Calculations on NaTbP2S6 [P-1] with r2SCAN yield a CBM effective mass of 1.10 m0.
Calculations on C21H14O5 [P-1] with r²SCAN+rVV10 yield a CBM effective mass of 3.20 m0.
Calculations on NiRhRuO6 [P-31c] with r²SCAN+U yield a CBM effective mass of 3.40 m0.
Calculations on PbMnI4 [C2/m] with r²SCAN+U+rVV10 yield a CBM effective mass of 0.58 m0.